Calculated properties

| Crystal | Symmetry | Functional | Remark | net spin moment [μ_B/atom] | measured |
|---|---|---|---|---|---|
| SmFeSi | P4/nmm | r²SCAN | 4f moments left out | 0.00 | saturation moment per atom = 0.1 μB (PbFCl type) |
| Ge8TeSe7 | P-1, #2 | r2SCAN+D4 | - | 0.00 | - |
| AcGaN | P4/nmm | r²SCAN | - | 0.00 | - |
| Al2InAs3 | Cc, #9 | r²SCAN | - | 0.00 | - |
| K3GeTe3 | C2/c | r2SCAN+rVV10 | - | 0.00 | - |
| NbSiO4 | I4_1/a, #88 | r²SCAN | - | 0.00 | - |
| Al2WV3C2 | P6_3/mmc, #194 | r²SCAN | - | 0.00 | - |
| Ga15SbTe8Se32 | I-4, #82 | r²SCAN | - | 0.00 | - |
| NdMn6Ge6 | Amm2 | r²SCAN | 4f moments left out | 0.00 | - |
| Ni3AuSi6 | R-3m | r²SCAN | - | 0.00 | - |
| TaPt6Al | P4/mmm | r²SCAN | - | 0.00 | - |
| SnLa2S5 | Pbam, #55 | r2SCAN+rVV10 | - | 0.00 | - |